Computed values

At the GGA-PBE level, ordered Ta0.5Nb0.5N (space group Ama2, orthorhombic) ((100)-plane biaxial strain: -1.6%) shows a d_max from Ta to its first coordination shell of 2.226 Å and a strain perpendicular to the (100) plane of 0.586 %.
According to GGA-PBEsol, TaVO5 (space group P2_1/m, monoclinic) (under uniaxial strain of -0.5% in the [100] direction) has a d_max from Ta to its first coordination shell of 2.226 Å and an average transverse strain of 0.081 %.
According to r²SCAN, Ta3CN2 (space group C2/m, monoclinic) (under uniaxial strain of -1% in the [100] direction) has a d_max from Ta to its first coordination shell of 2.357 Å and an average transverse strain of 0.293 %.
According to r²SCAN, TaNbO5 (space group Pm, monoclinic) (at p = 1.5 GPa) has a d_max from Ta to its first coordination shell of 2.171 Å and a ΔV/V0 of -0.664 %.
According to GGA-PBE, tantalum pentoxide (Ta2O5) (space group Cm, monoclinic) (under uniaxial strain of -1.6% in the [001] direction) has a d_max from Ta to its first coordination shell of 2.273 Å and an average transverse strain of 0.363 %.